Computed values

formula & space group & case & theory & remark & result \\
\hline
NbCu8 & I4/mmm & - & PET-OMat-S (machine-learned potential) & - & lowest optical-branch frequency at the BZ center (negative for an imaginary mode) 100.6 1/cm \\
CsRbH2 & P4/mmm & -1.2% biaxial strain in the (110) plane & DFT (PBEsol) & - & lowest optical-branch frequency at the BZ center (negative for an imaginary mode) 27.11 1/cm; ε$_∞$ (isotropic average) 3.752; directionally averaged long-wavelength refractive index 1.937 \\
Lu2NiAl4Si2 & I4/mmm & - & MACE-MPA-0 (machine-learned potential) & - & lowest optical-branch frequency at the BZ center (negative for an imaginary mode) 67.51 1/cm \\
NbZr$_3$SnO$_{10}$ & R3m & - & MACE-MPA-0 (machine-learned potential) & - & lowest optical-branch frequency at the BZ center (negative for an imaginary mode) 63.80 1/cm \\
Hg$_2$Zn$_3$Se$_3$Te$_2$ & Cm & - & MACE-MPA-0 (machine-learned potential) & - & lowest optical-branch frequency at the BZ center (negative for an imaginary mode) 25.05 1/cm \\
Sc$_5$HfCu$_4$ & P4/mmm & - & DFT (PBEsol) & - & lowest optical-branch frequency at the BZ center (negative for an imaginary mode) 52.65 1/cm \\
Cd$_2$Hg$_3$Te$_5$ & I$\bar{4}$m2 & - & PET-OMat-S (machine-learned potential) & - & lowest optical-branch frequency at the BZ center (negative for an imaginary mode) 22.38 1/cm \\
LaLuRu$_2$O$_6$ & R3 & - & SevenNet-0 (machine-learned potential) & doubtful: it relaxed to a cell whose proportions differ from the given one's by over 8% & lowest optical-branch frequency at the BZ center (negative for an imaginary mode) 96.50 1/cm \\
magnesium scandium selenide (MgSc$_2$Se$_4$) & P$\bar{4}$2m & - & PET-OMat-S (machine-learned potential) & - & lowest optical-branch frequency at the BZ center (negative for an imaginary mode) 66.50 1/cm \\
Ti$_2$MnFePt$_2$Al$_2$ & P$\bar{4}$m2 & - & MACE-MPA-0 (machine-learned potential) & - & lowest optical-branch frequency at the BZ center (negative for an imaginary mode) 78.08 1/cm \\
Pd2Pt13 & P-1 & - & EAM (force field) & - & lowest optical-branch frequency at the BZ center (negative for an imaginary mode) 72.17 1/cm \\
TiS2 & - & sheet & DFT-LDA & - & lowest optical-branch frequency at the BZ center (negative for an imaginary mode) 163.0 1/cm \\
Nb$_6$C$_5$P & P$\bar{3}$1m & - & SevenNet-0 (machine-learned potential) & - & lowest optical-branch frequency at the BZ center (negative for an imaginary mode) 45.62 1/cm \\
BaAuSn & Pnma & - & PET-OMat-S (machine-learned potential) & - & lowest optical-branch frequency at the BZ center (negative for an imaginary mode) 34.68 1/cm \\
ScGaO3 & Pmn21 & - & MACE-MPA-0+D3(BJ) (machine-learned potential) & - & lowest optical-branch frequency at the BZ center (negative for an imaginary mode) -79.15 1/cm \\
LiCuIn2Se2S2 & C2 & - & PET-OMAD-S+D3(BJ) (machine-learned potential) & - & lowest optical-branch frequency at the BZ center (negative for an imaginary mode) 57.02 1/cm \\
C$_6$H$_2$F$_4$O$_2$ & P2$_1$/c & - & HSE06+D3(BJ) & - & lowest optical-branch frequency at the BZ center (negative for an imaginary mode) 31.73 1/cm \\
Ru$_2$CeBP & No. 63 & - & MACE-MPA-0 (machine-learned potential) & - & lowest optical-branch frequency at the BZ center (negative for an imaginary mode) 83.16 1/cm \\
Al$_4$Ru$_5$ & I4/mmm & - & PET-OMat-S (machine-learned potential) & - & lowest optical-branch frequency at the BZ center (negative for an imaginary mode) 46.64 1/cm \\
FeAlSi2 & Cmcm & - & PET-OMat-S (machine-learned potential) & - & lowest optical-branch frequency at the BZ center (negative for an imaginary mode) 165.2 1/cm \\
ScBiTe$_3$ & P$\bar{1}$ & - & SevenNet-l3i5 (machine-learned potential) & - & lowest optical-branch frequency at the BZ center (negative for an imaginary mode) 28.44 1/cm \\
IrCo & I4$_1$/amd & - & PET-OMat-S (machine-learned potential) & - & lowest optical-branch frequency at the BZ center (negative for an imaginary mode) 138.3 1/cm \\
Mg3La3IrPd2 & P-62m & - & PET-OMat-S (machine-learned potential) & - & lowest optical-branch frequency at the BZ center (negative for an imaginary mode) 72.31 1/cm \\
V$_2$PdNi$_3$ & P4/mmm & - & DFT (PBEsol) & - & lowest optical-branch frequency at the BZ center (negative for an imaginary mode) 97.45 1/cm \\